First-principles data

At the r2SCAN meta-GGA level, orthorhombic Au3Ba8IrO16Sr2 (Pmm2) (remark: the magnetic order is undecided) shows a largest site-resolved magnetic moment of 0.86 μ_B and a saturation magnetization of 0.05 T.

According to r2SCAN meta-GGA, AlB2-type Al2Th has a G of 64 GPa and an elastic modulus (E) of 156 GPa.

At the r²SCAN+U+rVV10 level, monoclinic HNiO2 (Cm) shows a volume per atom of 8 A^3/atom.

At the a search for surface states (r²SCAN) level, monoclinic Ge2O7Sn2 (C2) (face: (0 0 1), atoms: as cut) shows a calculated total extent of surface states into the band gap of 2.11 eV.

At the the study of doping limits (r²SCAN, against HSE06's band edges) level, Mg2C (Fm-3m) shows an E_CBM − E_pin for n-type doping of -0.053 eV and a Fermi-level limit for hole doping, measured upward from the top of the valence band of 0.19 eV.

At the r2SCAN meta-GGA level, Ag2GaAlO4 (P-3m1) shows a volume per atom of 12 A^3/atom.

According to r²SCAN+U, triclinic YMnW2O8 (yttrium manganese tungsten oxide) (P-1) has a G of 52 GPa and an elastic modulus (E) of 139 GPa.

According to a hydrogen-like model (on r²SCAN's band mass), P vacancy in Ga8As7P (F-43m) (remark: a hydrogen-like estimate) has an EC − ED (DD-RSH-CAM) of 0.01 eV and a depth of the deepest CTL from the closest band edge (DD-RSH-CAM functional) of 0.01 eV.

According to HSE06 hybrid DFT, spinel CdAl2O4 (Fd-3m) has a calculated band gap of 4.5 eV.

At the r2SCAN meta-GGA level, SrMn2As2 (I4/mmm) shows a G of 22 GPa and an elastic modulus (E) of 58 GPa.

According to r2SCAN meta-GGA, orthorhombic Ag3S3Sb (P2_12_12_1) has a magnetic moment of 0.0 μB per atom.

According to r2SCAN meta-GGA, triclinic Lu17Al6RuO36 (lutetium aluminum ruthenium oxide) (P1) has a K0 of 170 GPa.

According to r2SCAN meta-GGA, the (112) tetragonal intermetallic MgAuZn2 surface (I4/mmm) (remark: on (112), C next to Mg, H to Zn) has a r²SCAN co-adsorption energy of adjacent CH4 fragments of 1.11 eV.

At the r2SCAN meta-GGA level, the (111) surface of AgAu5Si (P4/mmm) shows a surface energy of 0.9 J m-2.

At the r2SCAN meta-GGA level, hexagonal intermetallic LaAuCd (P-62m) shows a ΔEf of -0.7 eV atom⁻¹.

At the r2SCAN meta-GGA level, a (10-10)-oriented surface of hexagonal Sc2ZnN (scandium zinc nitride) (P6_3/mmc) shows a surface energy of 1.0 J m-2.

According to r2SCAN meta-GGA, the (21-31) α-N4Si3 surface (remark: may be polar) has a surface energy of 3.0 J m-2. Experiment gives N4Si3 (phase not stated) a mean surface energy of 1.8 J/m² (clean powder).

At the optB86b-vdW level, monoclinic SbSe4Te (P2/m) shows a volume per atom of 27 A^3/atom.

According to r2SCAN meta-GGA, the (112) surface of Tl24CaHg7Br40 (I-4m2) has a surface energy of 0.1 J m-2.

According to r²SCAN+rVV10, rhombohedral BiN9 (R-3) has a density ρ of 4.09 g/cc, an energy above the convex hull of competing phases of 577 meV atom⁻¹ and a cohesive energy of 4.04 eV atom⁻¹.

At the r2SCAN meta-GGA level, a (023)-oriented surface of orthorhombic Zr3NiN (zirconium nickel nitride) (Cmcm) (non-spin-polarized) shows an electron work function of 4.0 eV.

According to an optimally tuned hybrid (PBE-based), pyrochlore Bi2Sn2O7 (Fd-3m) has a tuned amount of Fock exchange in the short range of 20.9 % and a spread of the Wannier function used for tuning of 1.63 Å².

According to HSE06 hybrid DFT, CdSnGeAsP (P1) has a calculated direct gap Eg^dir of 0.88 eV and a calculated energy gap including spin-orbit interaction of 0.00 eV.

According to r2SCAN meta-GGA, a (010)-oriented surface of orthorhombic Sn2Nb2O7 (tin niobium oxide) (Cmc2_1) (remark: the crystal distorts in a learned potential) has a χ (semilocal DFT) of 4.24 eV and an ionisation energy I at the semilocal level of 5.98 eV.